Compound & Case & Functional & Remark & Removal energy (at the easiest site found, with any ligands taken from the surface) [eV] \\
\hline
initially clean GaN(10-10) with 6.1 adsorbed HBr molecules per nm² & removal of one surface atom as NH3(g), 0.99 nm² cell & r2SCAN+rVV10 & not checked against measurements; an upper bound & 3.89 \\
InP(110) slab, initially bare, with Br surface coverage of 12.2 atoms per square nanometre & removal of one surface atom as PBr3(g), 1.47 nm² cell & HSE06//r2SCAN+rVV10 & not checked against measurements; a rebuilt layer, which a real surface needn't reach; an upper bound & 2.27 \\
Ge(110), with one H on each top Ge atom, after adsorbing 8.8 H per nm² & removal of one surface atom as GeH4(g), 1.36 nm² cell & RPBE//r2SCAN+rVV10 & not checked against measurements; a rebuilt layer, which a real surface needn't reach; an upper bound & 0.55 \\
fluorinated α-Al2O3(0001), with 15.3 bridging F per nm², after adsorbing 2.9 HF per nm² & removal of one surface atom as H2O(g), 1.37 nm² cell & r2SCAN+rVV10 & not checked against measurements; a rebuilt layer, which a real surface needn't reach; an upper bound & 1.20 \\
OH-capped Si(111) with 0.9 OH per nm² swapped for F (one OH on every top Si before exchange) & removal of one surface atom as SiF(g), 1.15 nm² cell & r2SCAN+rVV10 & not checked against measurements; an upper bound & 6.20 \\
F-adsorbed Ag(100) (θ = 3.0 F/nm², initially adsorbate-free surface) & removal of one surface atom as Ag(g), 1.33 nm² cell & RPBE//r2SCAN+rVV10 & not checked against measurements; an upper bound & 2.09 \\
initially clean Cu2O(111) with 2.4 adsorbed HCl molecules per nm² & removal of one surface atom as H2O(g), 1.24 nm² cell & r2SCAN+rVV10 & not checked against measurements; a rebuilt layer, which a real surface needn't reach; an upper bound & 1.21 \\
initially bare 4H-SiC(11-20) after adsorption of 1.9 I per nm² & removal of one surface atom as SiI(g), 1.07 nm² cell & rev-vdW-DF2//r2SCAN+rVV10 & not checked against measurements; an upper bound & 8.29 \\
HF-covered tetragonal SrTiO3(001), TiO2-terminated, at 5.0 HF per nm², starting from the bare surface & removal of one surface atom as TiF4(g), 1.21 nm² cell & HSE06//r2SCAN+rVV10 & not checked against measurements; a rebuilt layer, which a real surface needn't reach; an upper bound & 5.00 \\
asymmetric-dimer Si0.5Ge0.5(100)-p(2×2) dosed from the pristine state to 6.5 adsorbed HF per nm² & removal of one surface atom as GeH(g), 1.23 nm² cell & RPBE//r2SCAN+rVV10 & not checked against measurements; a rebuilt layer, which a real surface needn't reach; an upper bound; one random arrangement of the alloy & 3.79 \\